Simulation summary

cubic beryllium telluride (F4̄3m, cubic), (110) face, 5.9 Å thin film; r2SCAN+D4; ionization energy 5.68 eV
La2PtAu (Amm2); optB88-vdW; formation enthalpy -1.04 eV atom⁻¹
orthorhombic intermetallic Ti₂NbCo₈Al (Pmm2, orthorhombic); PBEsol; lattice constant a 4.636 Å; b-axis length 4.639 Å; cell length c 6.568 Å
hexagonal intermetallic Pt₃In₂ (P6₃/mmc, hexagonal); PBEsol; formation enthalpy -0.49 eV atom⁻¹
monoclinic sodium cobalt ruthenium oxide Na₂CoRuO₄ (C2/m, monoclinic), (010) face, 6.1 Å thin film; PBEsol; spin polarization near the Fermi level -10.56 %; largest local magnetic moment (spin contribution) 2.538 Bohr magnetons
orthorhombic ordered W₀.₅Mo₀.₅Te₂ (Pmma, orthorhombic), two-dimensional structure, layer number N = 1; optB88-vdW; electron effective mass m* 0.47 m_0
monoclinic ordered Rb₀.₅Li₀.₅F (C2/c, monoclinic), (001) face, 3.9 Å thin film; PBEsol; mean nearest-neighbour distance 1.994 Å; separation of the film's two opposite outermost atomic planes 2.641 Å; shortest interatomic distance 1.760 Å
BiSbTe₃, Bi-site Sn in a sheet, substitution level 1/4; PBE+D3 (remark: doubtful: the moment doesn't fit the electron count, so bands are partly filled on this k-mesh); calculated maximum bandgap in the neighbourhood of the Fermi energy 0.501 eV; calculated HOMO-LUMO gap 0.000 eV
rhombohedral iron palladium (R3̄m, rhombohedral), (101̄0) face, 6.3 Å thin film; AM05; density of electronic states g(E) within roughly 0.2 eV on either side of the Fermi level 0.865 states/eV per atom; spin polarization near the Fermi level -64.51 %; largest local magnetic moment (spin contribution) 3.148 Bohr magnetons
Mg4CdSe5 (Cm), neutral Mg vacancy (site 3 of 4), 30-atom cell; PBE+D3(BJ); total magnetization of the cell 1.979 Bohr magnetons; largest local magnetic moment (spin contribution) 0.413 Bohr magnetons
MnP-type iridium monosilicide, (001) face, 9.4 Å thin film; PET-OMat-S (machine-learned potential); specific surface energy 1.94 J m-2
rhombohedral intermetallic PtIr (R3̄m, rhombohedral), (112̄0) face, 9.6 Å thin film; PBEsol; mean nearest-neighbour distance 2.646 Å; separation of the film's two opposite outermost atomic planes 8.151 Å; shortest interatomic distance 2.591 Å
orthorhombic titanium monosilicide (Cmmm, orthorhombic), (100) face, 9.0 Å thin film; r2SCAN+rVV10; E_vac − EF 3.95 eV
trigonal SnGe₂SeTe₂ (P3m1, trigonal), (112̄0) face, 4.2 Å thin film; HSE06; ionization energy 5.12 eV
monoclinic ordered Sc₀.₈In₀.₂N (C2/m, monoclinic), neutral O interstitial defect, supercell size: 30 atoms, reference: pure elements; PBE (remark: doubtful: it includes the strain energy of another functional's geometry); energy of formation 1.41 eV
monoclinic vanadium tin sulfide VSn₂S₆ (C2/m, monoclinic), two-dimensional structure, layer number N = 1; LDA; density of electronic states g(E) within roughly 0.2 eV on either side of the Fermi level 0.435 states/eV per atom; spin polarization near the Fermi level 85.48 %; largest local magnetic moment (spin contribution) 1.133 Bohr magnetons